- Ru(C₂H₄)Cl(CO)₃* dissociation into RuCl(CO)₃* and C₂H₄* on Ru(0001): r²SCAN+rVV10//rev-vdW-DF2 (remark: the same calculation in rev-vdW-DF2 missed its lab check; a ligand is bound by another atom than usual; only an estimate, as no saddle converged) activation energy from the adsorbed reactant 0.95 eV